Computed values

When ScNbMnFe (space group P42/mmc) is calculated with AM05, the formation energy is -0.05 eV/atom.

We ran DFT-PBEsol on cubic Cu7V (space group Fm-3m, cubic) and found that its C44 is 86.48 GPa, its largest atomic spin magnetic moment is 2.035 μB, its Hill-averaged Poisson ratio is 0.352, its longitudinal acoustic velocity (polycrystalline average) is 5.126 km/s, its polycrystalline shear wave velocity is 2.449 km/s and its Debye characteristic temperature from elastic data is 360.1 K.

When orthorhombic Pb4Ge3Sn (space group Amm2, orthorhombic) (under an applied pressure of 1 GPa) is calculated with GAM, the volume is 36.8 Å3/atom.

We ran DFT-PBEsol on hexagonal Sn3BaO4 (space group P-62c, hexagonal) (remark: without LO-TO splitting) and found that its highest Γ-point phonon frequency is 608 cm-1.

We ran DFT-HSE06 on tetragonal HfAc2N2Se2 (space group I4/mmm, tetragonal) (with the lattice vectors of Ac2HfN2S2) and found that its energy at which optical absorption first reaches 10 per micrometre is 3.444 eV, its reflectance at 589 nm is 24.83 %, its index of refraction at 589 nm is 2.985, its extinction coefficient k at 589 nm is 0.046, its index of refraction at 193 nm is 2.994 and its extinction coefficient k at 193 nm is 1.775.

We ran DFT-PBEsol on orthorhombic NiCuNb (space group Pma2, orthorhombic) and found that its bulk elastic modulus is 206 GPa.

We ran PET-OMAD-S (machine-learned potential) on InGa2BSb4 (space group R3m) (at 4 GPa) and found that its volume is 25.3 Å3/atom.

When Na2InBiI6 (space group R3) is calculated with DFT-HSE06, the volume is 42.7 Å3/atom.

When triclinic SnPb2Si3C6 (space group P1, triclinic) is calculated with DFT-HSE06, the calculated electronic band gap is 0.00 eV.

We ran rVV10 on triclinic C22H18O2 (space group P-1, triclinic) (under an applied pressure of 1 GPa) (remark: doubtful: the result may have an error that comes from the set-up or the analysis) and found that its distance from carbon to the furthest atom in its first coordination sphere is 1.520 Å.

When tetragonal PbSc2 (space group P4/nmm, tetragonal) is calculated with PET-MAD-S 1.6 (machine-learned potential), the formation energy is -0.52 eV/atom.

When monoclinic In2Ag2S3Te (space group C2, monoclinic) is calculated with DFT-HSE06, the average electron effective mass is 0.14 m_e.